substitutional C on an Si site at the coincidence interface between tetragonal MoSi2(110) and TiN(001), one solute atom per 1.06 nm², matched at 6:12 surface cells, rotated by 1.7°, TiN strained by 2.7% and -3.8% / r2SCAN (remark: not checked against measurements; an idealized interface, with no sites tried inside the TiN) / ΔE_FS of a substitutional solute, bulk MoSi2 site to MoSi2 fracture surface (negative if bound): -1.58 eV
substitutional Cl on an Mo site at the coincidence interface between tetragonal MoSi2(110) and Ru(0001), one solute atom per 1.24 nm², matched at 7:19 surface cells, rotated by 4.2°, Ru strained by 1.6% and 1.3% / r2SCAN (remark: not checked against measurements; an idealized interface, with no sites tried inside the Ru; the conductor would break within itself first) / free-surface segregation energy from a substitutional site in bulk MoSi2, solute on the Ru fracture surface (negative if bound): -7.60 eV